Within RPBE, a (11-20)-oriented Mo2N surface (space group R-3m, No. 166) (t_film = 5.8 Å) (remark: doubtful: it includes the strain energy of another functional's geometry) is found to have a surface energy of 2.5 J/m2.

a (001)-oriented rock-salt PbTe surface (t_film = 9.8 Å) was studied in PET-OMat-S (machine-learned potential), where its surface energy equals 0.2 J/m2.

Within PBE, a (010)-oriented CoPt2Al2 surface (space group Imm2, No. 44) (t_film = 3.7 Å) is found to have a surface energy of 1.6 J/m2.

Within MACE-MPA-0 (machine-learned potential), a (100)-oriented TiW surface (space group P2_1/m, No. 11) (t_film = 5.5 Å) is found to have a surface energy of 2.5 J/m2.

The (100) surface of CaMnSi (space group P4/nmm) (7.9 Å film) was studied in PBE, where its surface energy equals 1.2 J/m2.

Within PET-OMAD-S (machine-learned potential), a (110)-oriented B20 PtAl surface (space group P2_13, No. 198) (t_film = 10.4 Å) is found to have a surface energy of 1.8 J/m2.

The (100) surface of GeSiO4 (space group P-421m) (8.7 Å film) was studied in PBE, where its surface energy equals 0.8 J/m2.

Within LDA, a (110)-oriented CoNiAl2 surface (space group P4/mmm, No. 123) (t_film = 7.9 Å) is found to have a surface energy of 2.1 J/m2.

Within PBEsol, a (100)-oriented ordered W0.5Mo0.5 surface (space group Cmmm, No. 65) (t_film = 7.9 Å) is found to have a surface energy of 4.0 J/m2.

Within PBEsol, a (100)-oriented ordered In0.5Ga0.5S0.5Te0.5 surface (space group Pmn2_1, No. 31) (t_film = 8.2 Å) is found to have a surface energy of 0.2 J/m2.

Within LDA, a (010)-oriented Ta2O5 surface (space group Pmmn, No. 59) (t_film = 6.6 Å) (remark: doubtful: it includes the strain energy of another functional's geometry) is found to have a surface energy of 1.1 J/m2.

Within PBE, the (001) surface of V2Cl (space group C222) (23.0 Å film) is found to have a surface energy of 3.8 J/m2.

a (110)-oriented TiWRu2 surface (space group P4/mmm, No. 123) (t_film = 12.5 Å) was studied in PBE, where its surface energy equals 2.4 J/m2.

Within PBEsol, a (11-20)-oriented 1H-CaAlSi surface (t_film = 4.2 Å) is found to have a surface energy of 1.1 J/m2.

a (010)-oriented orthorhombic MgSiN2 surface (space group Pna2_1, No. 33) (t_film = 9.7 Å) was studied in optB88-vdW (remark: doubtful: it includes the strain energy of another functional's geometry), where its surface energy equals 2.3 J/m2.

Within revPBE, a (010)-oriented TiNbAl4 surface (space group Amm2, No. 38) (t_film = 7.8 Å) (remark: doubtful: it includes the strain energy of another functional's geometry) is found to have a surface energy of 1.9 J/m2.

a (10-10)-oriented 6H-ZnS surface (space group P6_3mc, No. 186) (t_film = 10.9 Å) was studied in PBEsol, where its surface energy equals 0.9 J/m2.

Within LDA, a (110)-oriented TiGeSi surface (space group F222, No. 22) (t_film = 8.4 Å) (remark: doubtful: it includes the strain energy of another functional's geometry) is found to have a surface energy of 2.2 J/m2.

a (001)-oriented thenardite-type Ag2SO4 surface (t_film = 12.3 Å) was studied in LAK (remark: doubtful: it includes the strain energy of another functional's geometry), where its surface energy equals 0.6 J/m2.

Within PBE, a (10-10)-oriented CrGeTe2 surface (space group P-3m1, No. 164) (t_film = 10.8 Å) is found to have a surface energy of 0.3 J/m2.

In experiments on Si3N4 (phase not stated), the mean surface energy is 1.8 J/m² (clean powder surface). a (0001)-oriented beta-Si3N4 surface (t_film = 7.3 Å) was studied in CHGNet 0.3.0 (machine-learned potential), where its surface energy equals 2.3 J/m2.

Within PBE, a (11-20)-oriented Pb3CdS4 surface (space group R-3m, No. 166) (t_film = 4.2 Å) is found to have a surface energy of 0.1 J/m2.

The (110) surface of MnPtSb (space group F-43m) (11.0 Å film) was studied in BLYP (remark: doubtful: it includes the strain energy of another functional's geometry), where its surface energy equals 0.6 J/m2.

Within r2SCAN+D4, a (11-20)-oriented ordered In0.6Ga0.4P0.4As0.6 surface (space group R3m, No. 160) (t_film = 8.2 Å) (remark: doubtful: it includes the strain energy of another functional's geometry) is found to have a surface energy of 0.7 J/m2.